First-principles data

4H-SiC (P63mc) with Bi on 0.781% of the C sites (3.8×10²⁰ cm⁻³), periodic array of neutral dopants, site beside 4 Si (hexagonal), at the undoped r2SCAN lattice, site symmetry 3m, no spin-orbit coupling
functional: TASK on r2SCAN geometries
remark: not checked against measurements; another form is close in energy, and other methods may prefer it; its carriers are neither clearly free nor bound
calculated band center of the lowest spin-majority impurity band in the band gap, measured from the valence band maximum: 0.20 eV
calculated onset of the lowest majority-spin impurity band in the gap relative to E_VBM: 0.09 eV
calculated lowest majority-spin in-gap IB top above the VBM: 0.65 eV
occupied fraction of the lowest majority-spin defect band in the energy gap: 100 %
Bi contribution to the lowest impurity band within the band gap, majority-spin channel: 26 %
share on Bi's neighbours of the lowest majority-spin impurity band in the gap: 13 %

Si-substituted cubic BN (F-43m) ([Si] = 2.7×10²¹ cm⁻³, 3.12% of N sites), periodic impurity array (q = 0), undoped r2SCAN latt. params., site sym. 3m, w/o SOC
functional: LAK on r2SCAN geometries
remark: not checked against measurements; another form is close in energy, and other methods may prefer it
calculated band center of the lowest spin-majority impurity band in the band gap, measured from the valence band maximum: 1.47 eV
calculated onset of the lowest majority-spin impurity band in the gap relative to E_VBM: 1.20 eV
calculated lowest majority-spin in-gap IB top above the VBM: 1.83 eV
occupied fraction of the lowest majority-spin defect band in the energy gap: 100 %
Si contribution to the lowest impurity band within the band gap, majority-spin channel: 25 %
share on Si's neighbours of the lowest majority-spin impurity band in the gap: 31 %